Calculated properties

Br(ads) on tetragonal WSi2(112), Si-terminated was studied in rev-vdW-DF2, where its d_min(Br–Si), adsorbate Br to surface Si equals 2.28 Å.